Computed values

At the SCAN level, MnAuP in P-62m (remark: doubtful: it includes the strain energy of another functional's geometry) shows a formation energy of -0.05 eV/atom.
According to rSCAN, rhombohedral ordered CdS0.4Se0.2Te0.4 in R3m (remark: doubtful: it includes the strain energy of another functional's geometry) has a formation energy of -0.64 eV/atom.
At the BLYP level, SrPbZr2O6 in Amm2 (remark: doubtful: it includes the strain energy of another functional's geometry) shows a formation energy of -3.07 eV/atom.
At the PBE level, orthorhombic ordered Sn0.5Ge0.25Si0.25S2 in Cmm2 (remark: doubtful: it includes the strain energy of another functional's geometry) shows a formation energy of -0.07 eV/atom.
According to PBEsol, orthorhombic ZrNbHf2Si4 in Pmmm has a formation energy of -0.53 eV/atom.
At the PBEsol level, berlinite AlPO4 in P3121 (remark: doubtful: it includes the strain energy of another functional's geometry) shows a formation energy of -2.72 eV/atom. Experimentally, AlPO4 (P3121) has a formation enthalpy of -1734 kJ/mol (hexagonal, 298.15 K).
At the PBE+D3(BJ) level, WMoP2Br2 in P-6m2 shows a formation energy of 0.06 eV/atom.
According to PBE+U, orthorhombic Sr2EuIn7 in Cmcm has a formation energy of -0.40 eV/atom.